crystal	symmetry	functional	remark	formation energy per atom [eV per atom]
V2PbGe	Pmmm	WC	doubtful: it includes the strain energy of another functional's geometry	0.40
BaCaPt3O8	R3m	LDA	-	-1.64
ZrW2MoN4	P3m1	PET-OMAD-S (machine-learned potential)	-	-0.72
ScIn3O6	Cm	TPSS	-	-2.04
Pb3S2Te	Cmmm	LDA	-	-0.46
PbGeSi6	P3m1	GGA-PBE	-	0.20
GaBNSb	Pmn21	PET-MAD-S 1.6 (machine-learned potential)	-	0.03
ZrSi3C2Ge2	Amm2	r²SCAN	-	0.16
Hf3ZrO8	P-4m2	GGA-PBE	-	-3.42
CSiO4	F-43m	GGA-PBEsol	-	-1.75
CaSc2HfO6	R32	SevenNet-l3i5 (machine-learned potential)	-	-3.25
Na2VF6	P-3m1	BLYP	doubtful: it includes the strain energy of another functional's geometry	-2.90
Al2NP	Amm2	r2SCAN+D3(BJ)	-	-0.42
IrCo2NiPt4	P4/mmm	GGA-PBEsol	-	0.12
Li2TaVO6	R-3	GGA-PBEsol	-	-2.52
Sr2TiReO6	Fm-3m	GGA-PBE	doubtful: it includes the strain energy of another functional's geometry	-2.62